First-principles data

RPBE predicts that the B impurity in the Σ19 (116)[1-10] symmetric tilt boundary of bcc molybdenum (GB solute coverage = 1.63 atoms nm⁻²) (remark: the same calculation in r2SCAN missed its lab check) has an E_seg at the most stable site (reference: most stable site in bulk Mo, negative = bound) of -3.10 eV.